First-principles data

orthorhombic Y2IrNi3Ga4 (C222, no. 21), cobalt at the nickel position (4-fold site), 1 in 9 by DFT-r2SCAN → ΔE_sub 0.59 eV
tetragonal Ba2IrPtGe (P4/nmm, no. 129), gallium at the germanium position, 25% Ga by HISS → DOS near EF (about ±0.4 eV) 0.289 states/eV per atom
triclinic GeCr2VSe4S2 (P1, no. 1) by DFT-r2SCAN (remark: doubtful: it includes the strain energy of another functional's geometry) → formation energy -0.69 eV/atom
hexagonal ScTiSnN (P63mc, no. 186) by DFT (LDA) → DOS near EF (about ±0.2 eV) 0.498 states/eV per atom
tetragonal zircon BiVO4, chromium at the vanadium position, 1 in 6 by DFT-HSE06 → lattice parameter a 7.311 angstrom, c-axis lattice parameter 6.403 angstrom, average nearest-neighbor distance at the 4-coordinate dopant site 1.684 angstrom, relative change in volume per atom -0.065 %
(111)-oriented L12 TiAl3 surface (Pm-3m, no. 221), 6.8 Å film by DFT-PBEsol → calculated Eg 0.00 eV; vs lab value: bulk TiAl3 (phase not stated): band gap = 0 eV (metallic, no gap)
SnZnSeTe, neutral tin on the zinc site in a sheet, 36-atom cell by DFT-HSE06 (remark: doubtful) → ionization energy 5.69 eV
(10-10)-oriented hexagonal Zr3PtNi2Zn3 surface (P-62m, no. 189), 18.0 Å film by DFT-r2SCAN → E_surf 2.19 J m-2
La2Pd3CuAl4 (P-4m2), neutral Al-on-Pd antisite (4-fold site), 30-atom cell by DFT-HSE06 → DOS near EF (about ±0.4 eV) 0.540 states/eV per atom
(010)-oriented monoclinic Ag2MnCr2S6 surface (C2/m, no. 12), 10.2 Å film by r2SCAN+rVV10 → largest local magnetic moment (spin contribution) 3.298 μB
Pd2Ni, film, in (001) orientation,, about 12 Å thick ({110} on the underlying cubic axes), with Rh for the outermost Pd by DFT-PBEsol → work function φ 4.55 eV
orthorhombic SrScCuSSe2 (Cmcm, no. 63) by DFT-r2SCAN → effective mass of electrons 0.63 m₀